Simulation summary

HSEsol predicts that BeSe [R3m] has a formation energy of -0.96 eV per atom.
r²SCAN+D4 predicts that C<sub>4</sub>H<sub>2</sub>O<sub>2</sub>SCl<sub>2</sub> [C2/c, no. 15] has a formation energy of -0.20 eV per atom.
HSE06 predicts that B<sub>2</sub>C [P4/mmm, no. 123] has a formation energy of 0.15 eV per atom.
r²SCAN gives Cr<sub>5</sub>NaTe<sub>6</sub>Se<sub>2</sub> [C2/m, no. 12] a formation energy of -0.63 eV per atom.
r²SCAN predicts that chalcopyrite zinc tin nitride has a formation energy of -0.08 eV per atom.
HSEsol gives AgK<sub>2</sub>I<sub>3</sub> [Pnma, no. 62] a formation energy of -1.20 eV per atom.
r²SCAN predicts that GaFe<sub>2</sub>Si [Fm-3m, no. 225] has a formation energy of -0.03 eV per atom.
PBE gives hexagonal gadolinium(III) chloride a formation energy of -2.30 eV per atom. In the lab, GdCl3 (P63/m) shows a formation enthalpy of -245.5 kcal/mol (298 K).
PBE predicts that half-Heusler HfIrSb [F-43m] has a formation energy of -0.89 eV per atom.
r²SCAN predicts that HfTi3Al2 [P-6m2] has a formation energy of -0.34 eV per atom.
r²SCAN predicts that technetium trioxide [P6/mmm, no. 191] has a formation energy of -1.40 eV per atom.
r²SCANh gives Lu<sub>2</sub>LiKO<sub>4</sub> [Amm2, no. 38] a formation energy of -3.00 eV per atom.
PBE gives silicon carbide [Pbam, no. 55] a formation energy of -0.15 eV per atom. When SiC (phase not stated) is measured, the formation enthalpy is -15 kcal/mol, or -0.325 eV/atom (298 K).
r²SCAN+U predicts that LiFePO5 [C2/m] has a formation energy of -1.89 eV per atom.
r²SCAN+rVV10 predicts that Bi<sub>4</sub>La<sub>2</sub>O<sub>6</sub>Te<sub>3</sub> [C2/m, no. 12] has a formation energy of -1.78 eV per atom.
r²SCAN+U+rVV10 predicts that Mn<sub>2</sub>SrO<sub>4</sub> [I4<sub>1</sub>/a, no. 88] has a formation energy of -2.40 eV per atom.